DFT results

[r²SCAN] HfMn3Rh4 [Im-3m]: V/N = 14.8 Å³ per atom